Calculated properties

When the (001) surface of Mg4O7Zn3 (C2/m) (13.4-Å-thick slab) is calculated with GGA-PBE, the ionization energy is 5.40 eV.